1. MnTa (Pmmn): DFT (PBE) (remark: not the ground state) electronic density of states near the Fermi level (within about 0.4 eV) 1.250 states/eV per atom, spin polarisation in the vicinity of the Fermi level -14.64 %, maximum local spin moment 2.574 Bohr magnetons
2. BaPtP (P213): vdW-DF-C09 electronic density of states near the Fermi level (within about 0.4 eV) 0.398 states/eV per atom
3. Ti6SeS5 (P-6m2): DFT (PBE) electronic density of states near the Fermi level (within about 0.4 eV) 0.570 states/eV per atom
4. Ga12PbSn (P4/mmm), pressure: 6 GPa: optB86b-vdW (remark: doubtful) electronic density of states near the Fermi level (within about 0.4 eV) 0.506 states/eV per atom